Cl segregated to the coincidence interface between Ru(0001) and Ta-terminated TaN(0001) in the WC structure (area per solute 1.01 nm², supercell with 16:13 surface cells, rotation angle 13.9°, in-plane strains in TaN of 2.2% and 2.2%) was studied in RPBE (remark: not checked against measurements; an idealized interface, with no sites tried inside the TaN), where its segregation energy from a substitutional site in bulk Ru (negative if bound) (most stable site) equals -1.21 eV.

Within DFT (r2SCAN), Zn segregating to the (21-31) twin boundary of hexagonal close-packed Ru (solute on the Ru site 3.5 Å away from the interface plane, boundary area of 0.93 nm² per solute atom) (remark: this method missed its lab check) is found to have a segregation energy from a substitutional site in bulk Ru (negative if bound) of -0.37 eV.

Pt at the Ru(0001)/TiN(111) coincidence interface with Ti-terminated TiN (on the highest-compression Ru site, 1 solute per 1.01 nm², 16:13 surface-cell ratio, 13.9° in-plane rotation, TiN under 0.3% and 0.3% strain) was studied in DFT (r2SCAN) (remark: not checked against measurements; an idealized interface, with no sites tried inside the TiN), where its segregation energy from a substitutional site in bulk Ru (negative if bound) equals -0.02 eV.